Computed values

nickel (Ni) [I4/mmm], substitutional zinc impurity, under +1.5% of biaxial strain in the (001) plane, 12.5% Zn
functional: LDA (VWN)
mean density of states in a window of roughly ±0.4 eV centred on E$_F$: 1.398 states/eV per atom
spin polarization near E$_F$: -43.82 %
total spin moment per cell: 3.091 Bohr magnetons
largest atomic spin magnetic moment: 0.492 Bohr magnetons

4H-copper (0001) surface [P6$_3$/mmc], 14.5 Å film
functional: PBEsol
mean density of states in a window of roughly ±0.2 eV centred on E$_F$: 0.329 states/eV per atom

rubidium (Rb) [Im-3m], substitutional strontium impurity, 1 in 32
functional: r2SCAN
mean density of states in a window of roughly ±0.4 eV centred on E$_F$: 0.879 states/eV per atom

HfSTe [P3m1], sheet, 2 layers
functional: PBE+D3(BJ)
mean distance to the closest neighbouring atom: 2.649 Å
height difference Δz between the highest and lowest atoms: 9.496 Å
average layer-to-layer distance: 6.269 Å

Pb1 Sn1 Te2 (11-20) surface [R-3m], 6.8 Å film
functional: PBEsol
mean distance to the closest neighbouring atom: 3.076 Å
slab thickness between the outermost nuclei: 4.310 Å
shortest interatomic distance d$_{min}$: 3.048 Å

C54 TiSi2 [Fddd], (100) surface, 6.0 Å film
functional: PET-OMAD-S (machine-learned potential)
surface formation energy: 2.3 J/m2

Al4 As2 P1 Sb1 (11-20) surface [R3m], 10.2 Å film
functional: revTPSS
ionization potential: 5.1 eV

PbCdSSe [R3m]
functional: PET-OMAD-S (machine-learned potential)
E$_{form}$: -0.5 eV/atom

Al1 Ga1 In2 S6 [R3]
functional: PET-OMAD-S (machine-learned potential)
aggregate shear-wave velocity V$_S$: 2.662 km/s
θ$_D$ from the mean sound velocity: 329.5 K

GeTe [Ibam], sheet, 1 layer
functional: LDA
remark: doubtful: it includes the strain energy of another functional's geometry
E$_{form}$: 0.1 eV/atom

Hf2S3Se [P3m1], Lu substituting for Hf (next to 6 S), 1 in 8
functional: MACE-MPA-0+D3(BJ) (machine-learned potential)
substitutional energy: -0.1 eV

La2 Lu1 O6 Sc1 [Pm]
functional: PBEsol
remark: doubtful
hole conductivity effective mass (directional harmonic mean): 2.531 m_0

CaF2-type cobalt disilicide (3 1 1) surface, 4.8 Å film
functional: PBEsol
mean density of states in a window of roughly ±0.2 eV centred on E$_F$: 0.516 states/eV per atom

cotunnite-type CaH2 [Pnma], Lu substituting for Ca, 1 in 8
functional: PBEsol+U
remark: doubtful
total spin moment per cell: 0.001 Bohr magnetons
largest atomic spin magnetic moment: 0.000 Bohr magnetons

manganese(II) selenide (MnSe), (001)-oriented film, about 8 Å thick
functional: PBEsol
remark: not the ground state
lattice parameter a: 3.703 Å
mean distance to the closest neighbouring atom: 2.600 Å
height difference Δz between the highest and lowest atoms: 5.607 Å

ordered Ga$_{0.4}$Al$_{0.6}$ [C2/m]
functional: SevenNet-l3i5 (machine-learned potential)
E$_{form}$: 0.0 eV/atom